DFT results

1. α-cristobalite SiO2(101) surface with 4.9 single silanol groups/nm², reaction O-Ge(OEt)3* + NH3 → O-Ge(NH2)(OEt)2* + EtOH (co-reactant's ligand exchange; following O-H* + Ge(OEt)4 → O-Ge(OEt)3* + EtOH; the grafted Ge is bonded to one O of the surface), computational cell spanning 1.63 nm^2: transition-state theory on r²SCAN+rVV10 (remark: this method missed its lab check on barriers; a higher saddle may lie on the way; the products lie above the transition state) log_10 k(300 °C) for barrier crossing by the adsorbed reactant (k in s⁻¹) 5.4, log_10 k(400 °C) for barrier crossing by the adsorbed reactant (k in s⁻¹) 6.2